{"formula": "Sn3Ge3N8", "sg": "Pm", "xc": "LDA", "mean electron effective mass [electron masses]": 0.17}